Simulation summary

Formula & Symmetry & Case & Theory & Remark & Result \\
\hline
arsenic triselenide & C2/m & substitutional Ag impurity at the As site, Wyckoff letter i, multiplicity 4, bonded to 6 Se, mean bond length 2.68 Å & DD-RSH-CAM & may be too deep; less sure for a partly filled d or f shell; a charge may not be stable; this method missed its lab check & (-/0) thermodynamic transition level above the valence band edge 0.06 eV; (-/0) thermodynamic transition level below the conduction band edge 0.87 eV; (2-/-) thermodynamic transition level above the valence band edge 0.24 eV; (2-/-) thermodynamic transition level below the conduction band edge 0.69 eV; (4-/2-) thermodynamic transition level above the valence band edge 0.92 eV; (4-/2-) thermodynamic transition level below the conduction band edge 0.01 eV \\
low quartz (silica) & - & C–vacancy defect pair (C$_\text{Si}$–V$_\text{O}$), total spin moment of 1 μB in the -1 charge state and 0 μB in the -2 charge state & r2SCAN meta-GGA & it has rearranged away from the named sites; one charge would lose its carrier to a band; this method missed its lab check & (2-/-) thermodynamic transition level above the valence band edge 6.66 eV; (2-/-) thermodynamic transition level below the conduction band edge -0.05 eV \\
4H-silicon carbide & - & C–H defect pair (C$_\text{i}$–H$_\text{i}$), N↑ − N↓ equivalent to 1 μB at q = 0 and 0 μB at q = -1, higher-lying local minimum at q = -1 & DD-r2SCAN & - & (-/0) thermodynamic transition level above the valence band edge 2.92 eV; (-/0) thermodynamic transition level below the conduction band edge 0.58 eV \\
monoclinic zirconia & P2$_1$/c & C interstitial, N↑ − N↓ equivalent to 1 μB at q = -1 and 0 μB at q = -2, higher-lying local minimum at q = -1 & HSE06 hybrid DFT & one charge is never the lowest (negative U) & (2-/-) thermodynamic transition level above the valence band edge 3.21 eV; (2-/-) thermodynamic transition level below the conduction band edge 2.08 eV \\
zinc-blende Si$_{0.5}$Ge$_{0.5}$ & - & vacancy–O defect pair (V$_\text{Ge}$–O$_\text{i}$), alloy with ordered site occupancy, spin-only moment 1 μ_B at charge state -1, 0 μ_B at charge state -2 & r2SCAN meta-GGA & the same atoms are lower as another defect; this method missed its lab check & (2-/-) thermodynamic transition level above the valence band edge 0.65 eV; (2-/-) thermodynamic transition level below the conduction band edge 0.12 eV \\
α-quartz germanium dioxide & - & Pd interstitial & r2SCAN with HSE06 band edges & a lower state may be missing; less sure for a partly filled d or f shell; a charge may not be stable; the host's gap may be too narrow & (-/0) thermodynamic transition level above the valence band edge 5.04 eV; (-/0) thermodynamic transition level below the conduction band edge 0.45 eV; (2-/-) thermodynamic transition level above the valence band edge 5.24 eV; (2-/-) thermodynamic transition level below the conduction band edge 0.24 eV \\
Si2N2O & Cmc21 & F on O's site next to P on Si's site, in its lowest form at each charge & r2SCAN meta-GGA & not checked against measurements & (2-/0) thermodynamic transition level above the valence band edge 4.53 eV; ∂(ε(0/-2) − E$_{VBM}$)/∂P 37 meV/GPa; rate of change with pressure of E$_C$ − E$_T$ for the (0/-2) level 30 meV/GPa \\
MgZnO2 & Pmc21 & Br on O's site, an ordered alloy, on the 2a site with 2 Mg + 2 Zn neighbours at a mean 1.98 Å & r2SCAN with HSE06 band edges + a hydrogenic model with r2SCAN's band mass & the host's gap may be too narrow; this method missed its lab check & (0/+) thermodynamic transition level above the valence band edge 3.78 eV; (0/+) thermodynamic transition level below the conduction band edge 0.08 eV \\
2H-WS2 & P63/mmc & interstitial Mo & DD-RSH-CAM & a lower state may be missing; less sure for a partly filled d or f shell; a charge may not be stable; this method missed its lab check & (2+/3+) thermodynamic transition level above the valence band edge 0.01 eV; (2+/3+) thermodynamic transition level below the conduction band edge 1.61 eV; (-/0) thermodynamic transition level above the valence band edge 1.39 eV; (-/0) thermodynamic transition level below the conduction band edge 0.23 eV \\
hexagonal lanthanum oxide & P$\bar{3}$m1 & substitutional C impurity at the La site, N↑ − N↓ equivalent to 3 μB at q = +4 and 2 μB at q = +3, higher-lying local minimum at q = +3 & HSE06 hybrid DFT & it has rearranged away from the named sites; the same atoms are lower as another defect; the spin is unsure; the host itself traps this carrier about as well & (3+/4+) thermodynamic transition level above the valence band edge 0.37 eV; (3+/4+) thermodynamic transition level below the conduction band edge 4.87 eV \\
silicon & - & Au–Sn defect pair (Au$_\text{Si}$–Sn$_\text{Si}$), total spin moment of 1 μB in the 0 charge state and 0 μB in the -1 charge state & DD-r2SCAN & - & (-/0) thermodynamic transition level above the valence band edge 0.77 eV; (-/0) thermodynamic transition level below the conduction band edge 0.38 eV \\
ordered Ga$_{0.75}$Al$_{0.25}$P & P$\bar{4}$3m & substitutional Au impurity at the Ga site, alloy with an ordered atomic arrangement & G₀W₀@r2SCAN + r2SCAN relaxation energies & spin-orbit coupling matters here, and is left out; less sure for a partly filled d or f shell; not converged with the cell's size; not checked against measurements & (2-/-) thermodynamic transition level above the valence band edge 1.32 eV \\
ordered Hf$_{0.5}$Zr$_{0.5}$O$_2$ & Cmmm & Pd interstitial & DD-RSH-CAM & a lower state may be missing; less sure for a partly filled d or f shell; this method missed its lab check & (3+/4+) thermodynamic transition level above the valence band edge 1.86 eV; (3+/4+) thermodynamic transition level below the conduction band edge 4.66 eV; (2+/3+) thermodynamic transition level above the valence band edge 2.34 eV; (2+/3+) thermodynamic transition level below the conduction band edge 4.18 eV; (+/2+) thermodynamic transition level above the valence band edge 3.22 eV; (+/2+) thermodynamic transition level below the conduction band edge 3.30 eV \\
ordered Ga$_{0.5}$Al$_{0.5}$Sb & P$\bar{4}$m2 & substitutional Pt impurity at the Ga site, alloy with an ordered atomic arrangement & HSE06 hybrid DFT & spin-orbit coupling matters here, and is left out; less sure for a partly filled d or f shell; a charge may not be stable & (2-/-) thermodynamic transition level above the valence band edge 0.91 eV; (2-/-) thermodynamic transition level below the conduction band edge 0.19 eV \\
ordered PbZr$_{0.5}$Ti$_{0.5}$O$_3$ & R3m & substitutional Re impurity at the Ti site & HSE06 hybrid DFT & spin-orbit coupling matters here, and is left out; less sure for a partly filled d or f shell; a charge may not be stable; the host's gap is unsure & (+/2+) thermodynamic transition level above the valence band edge 1.99 eV; (+/2+) thermodynamic transition level below the conduction band edge 1.93 eV; (0/+) thermodynamic transition level above the valence band edge 2.15 eV; (0/+) thermodynamic transition level below the conduction band edge 1.77 eV \\
corundum (alumina) & - & substitutional As impurity at the Al site, N↑ − N↓ equivalent to 1 μB at q = -3 and 0 μB at q = -4, higher-lying local minimum at q = -4 & HISS & one charge is never the lowest (negative U); an unsure charge correction; this method missed its lab check & (4-/3-) thermodynamic transition level above the valence band edge 8.06 eV; (4-/3-) thermodynamic transition level below the conduction band edge 1.39 eV \\
cubic strontium titanate & Pm$\bar{3}$m & substitutional Ba impurity at the Ti site & DD-RSH-CAM & - & (2-/0) thermodynamic transition level above the valence band edge 2.05 eV; (2-/0) thermodynamic transition level below the conduction band edge 2.22 eV \\
ordered AlSb$_{0.75}$As$_{0.25}$ & P$\bar{4}$3m & substitutional Ag impurity at the Al site, alloy with an ordered atomic arrangement & r2SCAN+rVV10 with HSE06 band edges + a polaron self-interaction correction & spin-orbit coupling matters here, and is left out; less sure for a partly filled d or f shell; may be too deep; a charge may not be stable & (2-/-) thermodynamic transition level above the valence band edge 0.99 eV; (2-/-) thermodynamic transition level below the conduction band edge 0.43 eV \\
gallium nitride & - & Fe–vacancy defect pair (Fe$_\text{Ga}$–V$_\text{Ga}$), total spin moment of 5 μB in the -1 charge state and 6 μB in the -2 charge state & DD-r2SCAN & may be a broken-symmetry spin state; the spin is unsure & (2-/-) thermodynamic transition level above the valence band edge 2.07 eV; (2-/-) thermodynamic transition level below the conduction band edge 1.62 eV \\
CaF2 & Fm-3m & interstitial Pd & r2SCAN with HSE06 band edges & a lower state may be missing; less sure for a partly filled d or f shell; an unsure finite-size correction; the host's gap may be too narrow & (+/2+) thermodynamic transition level above the valence band edge 3.12 eV; (+/2+) thermodynamic transition level below the conduction band edge 6.32 eV \\
aluminum nitride & - & Sc–H defect pair (Sc$_\text{Al}$–H$_\text{i}$), lowest-energy structure taken separately for each charge & HSE06 hybrid DFT & not checked against measurements & (-/+) thermodynamic transition level above the valence band edge 3.20 eV; ∂(ε(+1/-1) − E$_{VBM}$)/∂P 6 meV/GPa; rate of change with pressure of E$_C$ − E$_T$ for the (+1/-1) level 38 meV/GPa \\
baddeleyite-type hafnium oxide & - & Ba–vacancy defect pair (Ba$_\text{Hf}$–V$_\text{O}$), lowest-energy structure taken separately for each charge & HSE06 hybrid DFT & not checked against measurements & (2-/-) thermodynamic transition level above the valence band edge 5.16 eV; ∂(ε(-1/-2) − E$_{VBM}$)/∂P 17 meV/GPa; rate of change with pressure of E$_C$ − E$_T$ for the (-1/-2) level -16 meV/GPa \\
β-Si3N4 & P63/m & Tc on Si's site, net spin 3 μB at charge -4 and 2 μB at charge -5 & HSE06 hybrid DFT & one charge is never the lowest (negative U); an unsure charge correction & (5-/4-) thermodynamic transition level above the valence band edge 4.61 eV; (5-/4-) thermodynamic transition level below the conduction band edge 1.16 eV \\
Co_i in amorphous La$_2$O$_3$ & - & cell average, taking the minimum-energy configuration from each cell & r2SCAN meta-GGA & not checked against measurements; a learned potential made the glass; charge or spin leaves the guest in some cells & (0/+) thermodynamic transition level above the valence band edge 3.04 eV \\